| Crystal | Space group | System | Theory | V_atom (PBE) [Å^3/atom] | ΔEf (PBE) [eV per atom] | Highest PBE-calculated magnetic moment on any atom [μB] |
|---|---|---|---|---|---|---|
| orthorhombic FeTaAs | Pnma | compare: mixture | DFT-PBE | 13.97 | -0.390 | 0.00 |